Simulation summary

According to DFT (PBE), Ho3CoGa3 (space group Pnma) has a heat of formation of -0.51 eV per atom.

At the DFT (PBE) level, NbLiSe3 (space group C2/m, monoclinic) (remark: doubtful: it includes the strain energy of another functional's geometry) shows a heat of formation of -0.80 eV per atom.

At the PET-OMAD-S (machine-learned potential) level, HgSn3 (space group P63/mmc) shows a heat of formation of 0.03 eV per atom.

At the PET-OMAD-S (machine-learned potential) level, SnCSi (space group P3m1) shows a heat of formation of 0.96 eV per atom.

According to SevenNet-l3i5 (machine-learned potential), ordered AlP0.25As0.75 (space group Amm2, orthorhombic) has a heat of formation of -0.54 eV per atom.

At the DFT (PBEsol) level, PdCoW8Si2 (space group P422, tetragonal) shows a heat of formation of -0.04 eV per atom.

According to PBE+D3(BJ), SbVO4 (space group P-6m2) has a heat of formation of -1.19 eV per atom.

According to DFT (r2SCAN), CsNaMgSe2 (space group P-4m2) has a heat of formation of -0.97 eV per atom.